Computed values

[HSE06] C_2O≡Si• near the interface of SiO2 on 3C-SiC(001), 0.8 Å into the 3C-SiC from interface 1, total charge +1, reaction: Si-H + H in a bond of the channel → bare Si + H2 (remark: one path at one site in one model; the bonds that change differ from those named; an end point may not be fully relaxed; more than one step, with one saddle converged; this method missed its lab check): energy of the transition state relative to the neutral dangling bond alone, H2 in the gas and a hole at the valence edge of 3C-SiC = -0.36 eV
[r²SCAN-D4//ωB97X-D3(BJ)] gas-phase ligand-exchange intermediate (reactants Rh(CH2CHCH2)3 + Zn(C2H5)2, products Rh(CH2CHCH2)2(C2H5) + Zn(CH2CHCH2)(C2H5)), 2S+1 = 1, bonds present: old and new, off-path structure (remark: not checked against measurements): enthalpy change from the free reactants at 298 K = -3.0 kJ/mol
[rev-vdW-DF2] CH3C(CH2)NC(CH2)NC(CH3)CH3* → CH3C(CH2)NC(CH2)NC(CH2)CH3* + H* on Al/Cu-terminated η2-CuAl(001) (axes b < c < a) (remark: this method missed its lab check): activation barrier relative to the adsorbed reactant = 1.06 eV
[harmonic transition-state theory on rev-vdW-DF2] reaction MoCp(CO)2(NO)* → MoCp(CO)2* + NO* on Mo(110) precovered with 6.8 O per nm², lateral cell area: 1.75 nm² (remark: this method missed its lab check on clean surfaces' barriers; only an estimate, as no saddle converged; may be too fast, as any rise to the separated fragments isn't counted): decadic logarithm of the reactive sticking coefficient at 300 °C in the absence of blocking by the layer = 0.0
[PBEsol] O-deficient orthorhombic Pca2_1 ZrO2 with uncompensated vacancies on 1.56% of the O sites, lattice-matched to the (111) plane of the polar phase at +2% biaxial strain, in its own lowest-energy orientation, Zr32O63 supercell (remark: not checked against measurements): shortest pseudocubic lattice parameter = 5.094 Å, second-longest pseudocubic lattice parameter = 5.095 Å, long-axis lattice parameter of the pseudocubic cell = 5.299 Å
[RPBE//r²SCAN+rVV10] uncovered Pt(111) surface, reaction MoO2Cl* → MoO2* + Cl* (further dissociation; following MoO2Cl2 → MoO2Cl* + Cl*; the grafted Mo is bonded to three Pt of the surface), lateral cell area of 1.07 nm² (remark: not checked against measurements; its electronic state is in doubt): kinetic barrier, largest minimum-to-TS energy rise = 0.73 eV, reverse reaction barrier, largest minimum-to-saddle-point rise = 0.06 eV
[r²SCAN+rVV10 on rescaled rev-vdW-DF2 geometries] substitutional Ni replacing one N atom at a depth of 2.4 Å beneath the N-terminated ε-TaN(10-11) surface (remark: the same calculation in rev-vdW-DF2 missed its lab check on pure metals): substitution energy (Ni taken from ferromagnetic solid Ni, N returned to gaseous NH3 minus 3/2 H2) = 5.03 eV, solute segregation energy (zero at the corresponding site 4.8 Å deep, negative where this site is more stable) = -0.90 eV
[r²SCAN+rVV10] free-standing Hf0.5Zr0.5O2 slab (parent phase: tetragonal P42/nmc, orientation: (112), cation layers: 8), Miller indices referred to a 3.6 × 3.6 × 5.2 Å cell, alternating Hf and Zr planes, 1 NH3 adsorbed per 37 Å² cell on each surface (remark: not checked against measurements; it may have no barrier to the lower form; sensitive to the arrangement of H; only metastable; the k-mesh can miss a band edge): EA (bulk band edge, higher-vacuum-level surface) = 2.57 eV, χ (bulk CBM, lower-E_vac side) = 2.44 eV
[PBE0-D3(BJ) on r²SCAN+rVV10 geometries] LaAlO3 in the amorphous state, reaction Al-O + HCl → Al-Cl + H-O of one molecule with one Al-O bond, for one 1.73 Å bond taken as typical, with O (coordinated to 2 Al and 2 La, at 84°, 118° and 131° to the bond) displaced from the attacked Al (4-fold coordinated by O) (remark: a learned potential made the glass): computed Γ-point band gap of the cell before the molecule is introduced = 5.87 eV
[r²SCAN on HSE06 geometries] monoclinic HfO2, defect pair of La incorporated on the Hf sublattice and S incorporated on the O sublattice (La(Hf)–S(O)), charge 0, spin 1/2, on the O site with 3 Hf at a mean 2.08 Å, about C1 symmetry, nucleus: O with 3 Hf at 2.06 to 2.24 Å and 1 S at 2.32 Å, 2.32 Å from the atom with the most spin (remark: this charge is never the stable one): ¹⁷O NQCC = -3.33 MHz, Voronoi spin population of the atom = 0.288 electrons
[r²SCAN+rVV10] GaN:Zn,W (6.25 and 2.08 cat%, respectively), layered hexagonal structure with the layers fixed flat, relaxed lattice parameters and positions (zero stress), one Ga44Zn3WN48 SQS, no configurational averaging (remark: not checked against measurements): unit-cell parameter a = 3.308 Å, lattice parameter c = 4.718 Å
[HSE06] As-terminated GaAs(001)/Al2O3 heterostructure, As atom (bonded to 2 Ga at 2.43 to 2.48 Å and 1 Al at 2.65 Å; 0.0 Å from the defect's centre; 0.5 Å into the GaAs from the interface) at an As dangling bond (backed by two Ga) (charge -1; 0.5 Å into the GaAs from the interface) in a stack (remark: one small model of the interface): arsenic partial atomic charge (IAO scheme, ground state) = -0.34 e
[HSE06] wurtzite GaN in P63mc, Cd on Ga's site next to Fe on Ga's site, charge -1, spin 5/2, about Cs symmetry, nucleus: Cd with 4 N at 2.17 to 2.19 Å, part of the defect, 3.19 Å from the atom with the most spin (remark: the isotropic part lacks core polarization): smallest-magnitude principal value of the ¹¹¹Cd hyperfine tensor = -0.96 MHz, ¹¹¹Cd principal hyperfine coupling of intermediate magnitude = -2.42 MHz, largest-magnitude eigenvalue of the ¹¹¹Cd hyperfine tensor A = -6.70 MHz
[r²SCAN] Ta atom occupying an Ru site in amorphous Ru80P20, site-averaged (remark: this method missed its lab check; a learned potential made the glass; sites were chosen for an easy hop of the host's atom): vacancy-mechanism activation energy referenced to Ru self-diffusion, ΔEm − Eb with Eb positive for attraction = -0.56 eV
[LAK on r²SCAN geometries] a-In–Ga–Zn–O with cation ratio In:Ga:Zn = 2:3:1, O atom (bonded to 2 In and 1 Ga; 3.51 Å from the defect) at an O vacancy (charge +2; the missing O was bonded to 1 In, 1 Ga and 1 Zn; nearest metals Zn at 1.7 Å, Ga at 1.9 Å, In at 2.3 Å, Ga at 3.5 Å and Ga at 3.8 Å) (remark: such values missed their lab check; a learned potential made the glass): ¹⁷O QCC (C_Q) = 4.48 MHz
[r²SCAN] 4H-SiC, defect pair of a C antisite on the Si site and Mg incorporated on the Si sublattice (C(Si)–Mg(Si)), 4H polytype, charge +1, Cs symmetry, local vibrational mode: the 2nd highest of 4 (remark: the ground state's spin is unsure; may lie within the host's longitudinal optical band): ω_harm = 975 cm-1
[HSE06-D3(BJ)//r²SCAN+rVV10] β-ZrF4 (-111) facet, reaction Zr* + 4 F* + 3 Ga(NMe2)3(g) → Zr vacancy + ZrF(NMe2)3(g) + 3 GaF(NMe2)2(g) at a top Zr atom (originally bonded to 6 F), A = 1.80 nm² per surface cell (remark: r2SCAN+rVV10 missed its lab check on which materials etch): overall reaction energy per atom removed = 3.72 eV
[r²SCAN+rVV10 on r²SCAN geometries] zinc interstitial in amorphous ZrSiO4, εF = Eg/2, referenced to the VBM (remark: not checked against measurements; a learned potential made the glass): energetically favoured charge state = 2 e
[harmonic transition-state theory on RPBE//rev-vdW-DF2] the reaction CHC* → C2* + H* on Ru(0001) precovered with 11.8 F per nm², 1.02 nm² cell (remark: the layer rearranges into a higher form than its reference, and a lower one may exist): base-10 logarithm of the per-site reverse rate constant in s⁻¹ at 300 °C and unit coverages = 7.3
[r²SCAN] ZrO2 in P2_1/c, (010) surface, monoclinic baddeleyite (a < b < c, β = 99°), 15.7 Å thick slab, 1×1 surface cell relaxed, cut across a 0.08 Å interplanar gap, symmetric O termination, topmost O atom (remark: may depend on the slab's thickness; the slab may have begun to change phase, so it may depend on the thickness): outward displacement from the ideal bulk position = -0.38 Å, magnitude of the lateral shift from the unrelaxed bulk position = 0.30 Å, Bader effective charge Q = -1.24 e, d_min(O-Zr) = 1.982 Å
[optB86b-vdW on r²SCAN geometries] ZrC in Fm-3m, vacancy-mediated Ir diffusion, on the C sublattice, in a pair with one C vacancy (remark: not checked against measurements; activation energies built on it missed their lab check): Em (3D) = 2.74 eV, maximum saddle-point energy of the dopant-moving jumps, with the lowest dopant–vacancy pair as zero = 1.16 eV
[DD-r²SCAN] C in Fd-3m, Al on C's site next to Mg on C's site, in its lowest form at each charge: relaxation volume ΔV_rel of the -1 charge state, Fermi energy at the valence band edge = 16.5 Å^3, charge-state -1 relaxation volume, Fermi level pinned to the conduction band edge = 15.6 Å^3, rate of change of the formation energy with equibiaxial tensile strain in (001), charge -1, Fermi level at the top of the valence band = -863 meV/%, dE_f/dε for uniaxial stress ∥ [110] (ε > 0 in tension, q = -1, EF = E_VBM, min. over orientations) = -591 meV/%, formation energy change per unit tensile strain under [110] uniaxial stress, highest value over orientations, q = -1, EF at the valence band maximum = -264 meV/%
[PBE0-D3(BJ)//ωB97X-D3(BJ)] gas-phase protolysis Cu(dmap)2 + (CH3)2NNH2 → Cu(CH3N(CH3)NH)(dmap) + Hdmap, Hdmap: 1-dimethylamino-2-propanol, dmap: 1-dimethylamino-2-propoxide (remark: the same calculation in ωB97M-V missed its lab check on activation energies; the saddle lies below the separated products): activation enthalpy at 298 K relative to the separated reactants on the doublet surface = 10.5 kJ/mol
[r²SCAN+rVV10 on r²SCAN geometries] nickel interstitial in amorphous Ga2O3, εF = Eg/2, referenced to the VBM (remark: not checked against measurements; a learned potential made the glass): energetically favoured charge state = 2 e
[r²SCAN molecular dynamics] Ge(100)-(2×1):Cl with one Cl per dimer Ge atom, recoil ejection of GeCl from the surface, kick 25° from the outward normal at a random open azimuth to the group GeCl as a whole, which has 3 Ge-Ge bonds to the surface and whose Ge lies 2.03 Å below the highest atom, 1.28 nm² cell at 0 K, one trajectory after a recoil of 6.356 eV, the departing fragment being the kicked atoms with any ligands that hung on them, less any that have broken away: restoring (binding) force on the ejecting fragment at 18.79 fs = 2.70 eV/Å, restoring (binding) force on the ejecting fragment at 36.4 fs = 3.05 eV/Å, restoring (binding) force on the ejecting fragment at 61.09 fs = 1.06 eV/Å, restoring (binding) force on the ejecting fragment at 91.37 fs = 0.69 eV/Å, restoring (binding) force on the ejecting fragment at 122.53 fs = 0.61 eV/Å, restoring (binding) force on the ejecting fragment at 158.26 fs = 0.77 eV/Å
[ωB97X-D3(BJ)] protonolysis reaction Nb(OH)F4(g) + H2O(g) → Nb(OH)2F3(g) + HF(g): r(Nb–O) for the bond formed in the first product = 1.87 Å, BO_Mayer(Nb–O) of the new bond in product 1 = 1.05, Hirshfeld atomic charge of niobium in product 1 = 1.10 e, new H–F bond length in the second product = 0.93 Å, Mayer's bond order for the new hydrogen-fluorine bond in the second-listed product = 0.97
[HISS] H interstitial in amorphous In-Si-O (In:Si = 14:1) (remark: a learned potential made the glass; leaves out levels buried in the valence band): standard deviation over sites of the occupied Kohn-Sham level of H, charge -1 = 0.22 eV
[LDA] polar orthorhombic (Pca21) Hf0.5Zr0.5O2 with Y on 12.5% of the cation sites and F on 6.25% of the anion sites, stress-free, one quasi-random Hf14Zr14Y4O60F4 cell, single domain, axis 1 the long one and 3 along the polarization as counted from fluorite (remark: not checked against measurements): elastic constant C11 = 380 GPa, elastic constant C22 = 384 GPa, elastic constant C33 = 375 GPa, elastic constant C23 = 137 GPa, elastic constant C13 = 128 GPa, elastic constant C12 = 159 GPa
[PW6B95-D3(BJ)//ωB97X-D3(BJ)] gas-phase abstraction by CH3 from Mo(N(CH3)2)4, giving Mo(CH3NCH2)(N(CH3)2)3 + CH4 (remark: the same calculation in ωB97M-V missed its lab check on transition metals' reaction enthalpies): enthalpy of reaction at 298 K = -151.6 kJ/mol
[HSE06] diamond cubic Si, defect pair of substitutional Ge and substitutional Pt (Ge(Si)–Pt(Si)), spin state with total moment 1 μB for defect charge +1 and 0 μB for defect charge 0 (remark: the spin is unsure; the pair isn't bound at some charges; such values missed their lab check): emission linewidth at 0 K for hole capture by the 0 charge state = 0.10 eV
[HSE06-D3(BJ)//r²SCAN+rVV10] α-cristobalite SiO2(101) with 4.9 single silanols per nm², reaction O-SiH2(NMe2)* + H2O → O-SiH2(OH)* + HNMe2 (co-reactant's ligand exchange; following O-H* + SiH2(NMe2)2 → O-SiH2(NMe2)* + HNMe2; the grafted Si is bonded to one O of the surface), 1.63 nm² cell: lowest unoccupied orbital energy of the slab on the vacuum scale after the step, once any gaseous product has left = -1.25 eV
[r²SCAN+rVV10] tetragonal P4mm KNbO3(001) slab between two Co-terminated CoAl(001) contacts held at the same potential, 16 cation planes thick, ending in NbO2 below and KO above, CsCl-type CoAl strained to fit the film, abrupt single-domain model, polarized toward the top interface, reached by spontaneous reversal from the opposite polarity, planes counted from the interface that the polarization points away from (remark: not checked against measurements): Fermi-level density of states of cation layer 13 = 0.0049 per eV per cation, Fermi-level density of states of cation layer 14 = 0.0011 per eV per cation, Fermi-level density of states of cation layer 15 = 0.11 per eV per cation, Fermi-level density of states of cation layer 16 = 0.020 per eV per cation